DFT results

When the reaction CH* → C* + H* on Si-terminated tetragonal WSi2(112) is calculated with rev-vdW-DF2, the C-H bond length in the transition state (breaking bond) is 1.84 Å, the magnitude of the imaginary frequency at the transition state in the rigid-slab approximation is 773 cm-1, the transition-state net Bader charge of the adsorbate is -2.14 e and the ZPE correction to Ea,fwd is -0.17 eV. We ran r2SCAN+rVV10//rev-vdW-DF2 on the reaction AlH(CH3)Cl* → AlH(CH3)* + Cl* on Al/Rh-terminated RhAl(110) (remark: the same calculation in rev-vdW-DF2 missed its lab check) and found that its activation barrier relative to the adsorbed reactant is 0.05 eV and its ETS relative to the gas-phase reactant is -2.93 eV. When the lutetium iridium germanide Lu3Ir2Ge3 in #63 (crystal structure from r²SCAN, cell edges a, b, c in order of increasing length) is calculated with DFT-PBEsol, the product of bulk resistivity and electron mean free path for current along a, with constant mean free path is 16.7 ×10⁻¹⁶ Ω m², the ρλ along the b axis at constant λ is 32.7 ×10⁻¹⁶ Ω m², the (ρ₀λ)_c, constant mean free path is 29.0 ×10⁻¹⁶ Ω m² and the ρ0λ from the directionally averaged conductivity in the constant-mean-free-path approximation is 24.0 ×10⁻¹⁶ Ω m². When perovskite BaZrO3 ((001) film at -1% biaxial strain, space group I4/mcm, pseudocubic axes a ≤ b, single domain at 0 K and fixed strain) is calculated with r2SCAN+rVV10 with PBEsol's Born charges and ε∞ (remark: not checked against measurements), the average static dielectric constant is 42.6, the zero-frequency dielectric constant for E ⊥ film plane is 50.5, the static relative permittivity along the a axis is 38.7, the zero-frequency dielectric constant for E ∥ b is 38.7 and the c-axis static κ is 50.5. We ran r2SCAN-D4//ωB97X-D3(BJ) on the process OH(g) + e⁻ → O(g) + H⁺(g) + 2e⁻ (remark: not checked against measurements) and found that its reaction threshold energy from thermochemistry at 0 K is 18.04 eV. When the gas-phase reaction AsEt3 → AsEt2 + Et is calculated with a collision-limit estimate on r2SCAN-D4//PBE0-D3(BJ) (remark: not checked against measurements), the upper-bound log10 k(p→∞) at 200 °C, with k in s⁻¹ is -5.7, the upper-bound log10 k(p→∞) at 300 °C, with k in s⁻¹ is -1.2 and the upper-bound log10 k(p→∞) at 400 °C, with k in s⁻¹ is 1.9. When Cd substituting for Ga at an extrinsic stacking fault (ESF) on (111) in gallium(III) arsenide (GaAs) in #216 (charge state -1) is calculated with HSE06 on r2SCAN geometries (VASP) (remark: not checked against measurements; uncertain by about 0.005 eV from the potential step across the fault), the dopant segregation energy at the site closest to the fault plane, taken from the side of the polar fault with the lower dopant energy, negative values meaning segregation is favored is 0.001 eV and the dopant segregation energy at the most favorable site near the fault, taken from the side of the polar fault with the lower dopant energy, negative values meaning segregation is favored is -0.024 eV. When the reaction Hthd → thd* + H* (by O-H scission, opening one of the surface's Si-N bonds; Hthd = 2,2,6,6-tetramethyl-3,5-heptanedione (enol)) on amorphous Si3N4, surface groups: 4.3 NH2/nm² + 4.3 NH/nm² (2.33 nm² supercell) is calculated with HSE06-D3(BJ)//r2SCAN+rVV10 (remark: r2SCAN+rVV10 missed its lab check on barriers; its edge-sharing tetrahedra may be unusually reactive; one patch of a glass that a learned potential made; the slab has a lower form), the ETS − EIS, with the adsorbed state as initial state (IS) is 0.53 eV and the ETS relative to the separated reactants is -0.35 eV. We ran rev-vdW-DF2 on an R-type WS2/MoS2 heterobilayer (WS2 on top) with AbA BcB stacking (sites lettered from the bottom, anions in capitals, strained to a common lattice, in an applied vertical field D/ε0, positive upward, atoms held fixed, steps are vacuum above minus below, without the applied field's own drop) (remark: not checked against measurements) and found that its potential step at an applied field of -2 V/nm is -2106.5 mV, its potential step at an applied field of -1 V/nm is -1066.0 mV, its potential step at an applied field of -0.4 V/nm is -441.7 mV, its potential step at an applied field of 0 V/nm is -25.6 mV, its potential step at an applied field of 0.4 V/nm is 390.6 mV and its potential step at an applied field of 1 V/nm is 1015.0 mV. We ran PBEsol ΔSCF on r2SCAN geometries on substitutional Zn on the Hf site (Zn_Hf) in HZO (HfZrO4) in #7 (polar orthorhombic phase, Hf and Zr in alternate (001) planes, charge -2, atom: Zr with 7 O at 1.98 to 2.27 Å, 3.5 Å from the defect) (remark: such values missed their lab check, which had only other elements) and found that its change in zirconium 3d binding energy from its perfect-crystal value is -0.45 eV. When a freestanding 1.78 nm (111) film of iridium (Ir) in #225 (slab of 8 atomic layers, ordered O adlayer (7.8 atoms/nm²) on the top surface, 300 K, transport along [1-21]) is calculated with DFT (r2SCAN) (remark: not checked against measurements), the ballistic conductance per unit width at E − EF = -0.2 eV is 34.1 G₀/nm, the ballistic conductance per unit width at E − EF = -0.1 eV is 33.1 G₀/nm, the ballistic conductance per unit width at E − EF = +0.1 eV is 32.9 G₀/nm and the ballistic conductance per unit width at E − EF = +0.2 eV is 32.9 G₀/nm. We ran optB88-vdW//rev-vdW-DF2 on the loss of one H atom from adsorbed RuH(PF3)3 to the Ru(0001) surface, leaving Ru(PF3)3* and H* (remark: the same calculation in rev-vdW-DF2 missed its lab check) and found that its activation barrier relative to the adsorbed reactant is 0.12 eV. When Lu-doped wurtzite GaN with Lu on 8.33% of cation sites ((0001) epitaxial film, biaxial strain of 0%, alloy modelled by one Ga44Lu4N48 SQS, spatially uniform P reversal passing through hexagonal BN-like layers) is calculated with r2SCAN+rVV10, the average anion displacement relative to the cations is 1.262 Å and the mean effective charge of an anion over its switching displacement is -2.98 e. We ran ωB97M-V/SMD//B3LYP-D4 on the attack of HCl(aq) that breaks the Si–N bond of Si(NHSiH3)2(OH)-NHSiH3 (a cluster representing silicon nitride) (microsolvated by 3 additional H2O, c(preassociated etchant) = 1 mol/L, associative path) (remark: this method missed its lab check; ωB97M-V's Si-N barriers are far below those from measured etch rates) and found that its activation free energy at 25 °C (largest rise from the reactants or any earlier minimum) is 42.3 kJ/mol and its log10(k_Eyring/s⁻¹) per bond at 25 °C with 1 mol/L pre-associated etchant is 5.4. We ran HSE06-D3(BJ)//r2SCAN+rVV10 on the reaction Hf(NEtMe)4 → Hf(NEtMe)3* + NEtMe* (dissociative adsorption) on bare α-quartz SiO2(0001), closed by siloxane bridges (1.44 nm² cell) (remark: not checked against measurements) and found that its binding energy before reaction (negative if bound) is -0.94 eV and its E(product, best site found) − E(separated reactants) is 2.05 eV. When randomly located silicon vacancy defects (V_Si) in platinum silicide (PtSi) in #62 (c = 6.0/100 per lattice site, or 12% relative to Si sites only) is calculated with DFT-PBEsol (remark: the perfect host distorts too; a cell changed shape, which a film might not allow), the density is 12.7 g/cm^3 and the relative volume difference from the pristine crystal with the same number of sites (uncertain by 0.5 percentage points or more) is -3.6 %. When the gas-phase reaction W(CO)5(thf) → W(CO)5 + THF (thf: tetrahydrofuran) is calculated with a collision-limit estimate on ωB97M-V//PBE0-D3(BJ) (remark: not checked against measurements), the upper-bound log10 k(p→∞) at 200 °C, with k in s⁻¹ is 5.4, the upper-bound log10 k(p→∞) at 300 °C, with k in s⁻¹ is 7.7 and the upper-bound log10 k(p→∞) at 400 °C, with k in s⁻¹ is 9.3. When m-phase (P21/c) HfO2 containing 12.5 at.% Y on a cation basis and compensating V_O on 3.12% of the O sites, with Y successively filling adjacent cation planes parallel to (001) of the polar phase (unstrained Hf28Y4O62 supercell) is calculated with DFT (r2SCAN) (remark: not checked against measurements), the shortest pseudocubic lattice parameter is 5.144 Å, the intermediate pseudocubic lattice parameter is 5.198 Å and the longest edge of the pseudocubic cell is 5.305 Å. We ran DFT (r2SCAN) on AlAs in F-43m (in tension along [110], other stresses relaxed) and found that its dilatation at 15% applied strain in tension is 5.9 %, its dilatation at 17.5% applied strain in tension is 6.5 %, its dilatation at 20% applied strain in tension is 6.9 %, its dilatation at 22.5% applied strain in tension is 7.1 %, its dilatation at 25% applied strain in tension is 7.1 % and its dilatation at 27.5% applied strain in tension is 6.2 %. We ran B2GP-PLYP-D3(BJ)//ωB97X-D3(BJ) on the gas-phase dissociative ionization e⁻ + Ti(NHMe)(OMe)3 → Ti(OMe)3⁺ + NHMe + 2 e⁻ (remark: not checked against measurements) and found that its reaction threshold energy from thermochemistry at 0 K is 9.71 eV. We ran DLPNO-CCSD(T)/CBS//B3LYP-D4 plus ωB97M-V/SMD solvation on Al-F bond breaking in AlF2(H2O)3-F (etchant: HF, solvent: water) (microsolvated by 3 extra waters, 1 mol/L etchant, metal binds the entering ligand first) (remark: this method missed its lab check; the change with temperature is unreliable; ωB97M-V's barriers on metals are below measured ones) and found that its per-bond log10 TST rate (rate in s⁻¹) for 1 M etchant at T = 80 °C is 7.4. When gaseous BH3(PH3)⁺ (doublet, cation of: trihydrido(phosphine)boron) is calculated with ωB97X-D3(BJ), the Hirshfeld charge on B is 0.09 e, the minimum Hirshfeld atomic charge among terminal H atoms on the central B is 0.00 e, the max q_Hirshfeld(terminal H on central B) is 0.12 e, the phosphine ligand charge (Hirshfeld) is 0.67 e, the Hirshfeld spin population on the B atom is 0.52 and the lowest net Hirshfeld spin on a single-atom hydrogen ligand of the boron center is 0.02. When the rhenium nitride Re3N in #187 (r2SCAN-relaxed structure) is calculated with r2SCAN + Boltzmann transport with a constant mean free path (remark: this method missed its lab check), the Hall carrier density at 295 K from the absolute value of the average Hall coefficient is 12.8 ×10²² cm⁻³ and the μ_Hall/ℓ (T = 295 K, MFP ℓ in nm) is 0.573 cm²/Vs. When the reaction O-H* + HfCl4 → O-HfCl3* + HCl at a full inhibitor layer of (dimethylamino)trimethylsilane (bound by SiMe3(NMe2) + H* → SiC3H9* + C2H7N; 3.0 per nm²) on monoclinic ZrO2(-111), hydroxylated (4.5 bridging OH per nm²) (1.33 nm² supercell) is calculated with r2SCAN+rVV10 (remark: not checked against measurements; a higher saddle may lie on the way; from a constrained structure, not a true saddle; the true top may be higher), the ETS relative to the separated reactants is 0.69 eV, the ETS − EIS, with the adsorbed state as initial state (IS) is 1.03 eV and the shift of the transition-state energy by the inhibitor, inhibited less uninhibited surface, each at its best site is 3.05 eV. We ran DFT (r2SCAN) on bulk SiGe (F-43m) in which 3.7% of the germanium sites are occupied by boron (impurity density 8.7×10²⁰ cm⁻³) (ordered alloy, neutral dopants in a periodic supercell, undoped r2SCAN lattice parameters, without SOC) (remark: not checked against measurements) and found that its EV − EF (undoped host with the same number of holes in jellium) is 0.328 eV. We ran ωB97M-V//ωB97X-D3(BJ) on the gas-phase dissociation InMe(AsH3)⁺ → InMe⁺ + AsH3 (remark: not checked against measurements) and found that its dissociation energy (T = 0 K) is 0.58 eV. When defect complex V_O + 2 H near the heterointerface of an amorphous HfO2 film on amorphous In2O3 (distance from interface 1 into the amorphous HfO2: 0.0 Å) is calculated with HISS (remark: one site in one model; shallow levels aren't counted; the passivant doesn't stay bonded at the defect; a nearby site is lower; a lower state of another sort isn't counted; its depth differs with its charge), the q(EF = E_VBM), a-In2O3 is 4 e and the defect charge state with the Fermi level at the conduction band edge of amorphous In2O3 is 2 e. When substitutional Ru on the Hf site (Ru_Hf) in monoclinic hafnia (spin-polarized, total moment 0 μB at charge state -2 and 1 μB at charge state -3) is calculated with HISS (remark: a lower electronic state was found; one charge is never the lowest (negative U); the host also self-traps holes; such values missed their lab check), the vertical emission energy for radiative capture of a hole by the defect in charge state -3 is 3.41 eV. When the aqueous cleavage of the Nb-N bond of NbO(OH)2-NHNbO(OH)2 (a cluster model of the oxidised surface of a nitride of Nb) by HF (3 further explicit waters, etchant at 1 mol/L, a path on which the metal first binds the new group) is calculated with LC-ωPBE-D3(BJ)/SMD//B3LYP-D4 (remark: this method missed its lab check; the change with temperature is unreliable; the metal has fewer neighbors than in many solids, so may react far more easily than its film; the metal may hold too few waters; ωB97M-V's barriers on metals are below measured ones; forms with a further bridge, which can be much lower, were left out), the per-bond log10 TST rate (rate in s⁻¹) for 1 M etchant at T = 80 °C is 6.4. We ran ωB97M(2)//PBE0-D3(BJ) on the gas-phase reaction ZnMe(NHiPr) → ZnMe(NH2) + propene (remark: not checked against measurements) and found that its enthalpy of activation at 298 K (one step) is 268.6 kJ/mol. We ran DFT (LDA) on wurtzite AlN with oxygen substituted on 6.25% of anion sites and a compensating cation-vacancy concentration of 2.08% of cation sites ((0001)-oriented film, +2% biaxial strain, Al47N45O3 supercell) (remark: the same calculation in r2SCAN+rVV10 missed its lab check) and found that its ε∞ (E ⊥ c) is 4.39 and its ε∞ (E ∥ c) is 4.56. We ran PBEsol ΔSCF on r2SCAN+rVV10 geometries on a surface Si atom (bonded to Si and 4 Ti, and to W of the adsorbate; 0.1 Å below the adsorbate-free surface's top heavy atom; one of 2 alike) beside reacted WF6 (split into F4W (on Si and Ti), F (on Si and Ti) and F (on Ti)) on bare C54-TiSi2(001) (coverage 0.64 per nm²) (remark: its lab check passed, but had no case like this; the thin slab distorts; the surface is metastable, as it has a lower form; other products may be lower) and found that its Si 2p3/2 BE (vs. EF, one-point calibration to experiment) is 99.17 eV and its Si 2p3/2 relative binding energy (substrate line set to zero) is 0.01 eV.